Computed values

ZnO (P63mc) with Ti on 6.25% of the Zn sites (2.6×10²¹ cm⁻³), periodic array of neutral dopants, at the undoped r2SCAN lattice, site symmetry m, no spin-orbit coupling
functional: LAK on r2SCAN geometries
remark: the same calculation in HSE06 missed its lab check; another form is close in energy, and other methods may prefer it
ΔE_BM (pristine host, rigid-band model, equal electron density): 1.965 eV
rigid-band electron optical effective mass of the undoped host at equal carrier density: 0.579 m0
unscreened free-carrier plasma energy from rigid filling of the undoped host's conduction bands to the same electron concentration: 2.51 eV

GaN (space group P63mc) doped with 2.7×10²¹ cm⁻³ Hf (6.25% of the Ga sublattice), neutral dopants in a periodic supercell, undoped r2SCAN lattice parameters, without SOC
functional: LAK on r2SCAN geometries
remark: the same calculation in HSE06 missed its lab check
ΔE_BM (pristine host, rigid-band model, equal electron density): 2.174 eV
rigid-band electron optical effective mass of the undoped host at equal carrier density: 0.626 m0
unscreened free-carrier plasma energy from rigid filling of the undoped host's conduction bands to the same electron concentration: 2.46 eV

γ-InSe in space group R3m with P on 6.25% of its Se sites, N(P) = 1.1×10²¹ cm⁻³, bulk, supercell with neutral dopants, site next to 3 In in the lower (−z) half-layer, fixed undoped r2SCAN+rVV10 lattice, Wyckoff site symmetry 3m, spin-orbit coupling omitted
functional: r2SCAN on r2SCAN+rVV10 geometries
remark: the same calculation in HSE06 missed its lab check; another form is close in energy, and other methods may prefer it
increase in the optical gap ΔE_g,opt: 0.646 eV

bulk ZnTe (F-43m) in which 1.56% of the tellurium sites are occupied by nitrogen (impurity density 2.8×10²⁰ cm⁻³), ordered neutral dopants, r2SCAN+rVV10 lattice parameters of the pristine host, spin-orbit coupling neglected
functional: r²SCAN
remark: the same calculation in HSE06 missed its lab check
increase in the optical gap ΔE_g,opt: -0.132 eV
hole conductivity effective mass: 0.528 m0
plasma energy E_p without background dielectric screening: 0.852 eV

bulk CdTe (F-43m) in which 1.56% of the tellurium sites are occupied by chlorine (impurity density 2.3×10²⁰ cm⁻³), ordered neutral dopants, r2SCAN+rVV10 lattice parameters of the pristine host, spin-orbit coupling neglected
functional: r²SCAN
remark: the same calculation in HSE06 missed its lab check
ΔE_BM (pristine host, rigid-band model, equal electron density): 0.850 eV
rigid-band electron optical effective mass of the undoped host at equal carrier density: 0.275 m0
unscreened free-carrier plasma energy from rigid filling of the undoped host's conduction bands to the same electron concentration: 1.06 eV

InN (space group P63mc) doped with 2.0×10²¹ cm⁻³ S (6.25% of the N sublattice), neutral dopants in a periodic supercell, undoped r2SCAN lattice parameters, without SOC
functional: HSE06 on r2SCAN geometries
remark: this method missed its lab check
ΔE_BM (pristine host, rigid-band model, equal electron density): 2.386 eV
rigid-band electron optical effective mass of the undoped host at equal carrier density: 0.522 m0
unscreened free-carrier plasma energy from rigid filling of the undoped host's conduction bands to the same electron concentration: 2.30 eV

bulk CdTe (F-43m) in which 1.56% of the cadmium sites are occupied by lithium (impurity density 2.3×10²⁰ cm⁻³), ordered neutral dopants, r2SCAN+rVV10 lattice parameters of the pristine host, spin-orbit coupling neglected
functional: TASK on r2SCAN geometries
remark: the same calculation in HSE06 missed its lab check
increase in the optical gap ΔE_g,opt: 0.184 eV
hole conductivity effective mass: 0.621 m0
plasma energy E_p without background dielectric screening: 0.708 eV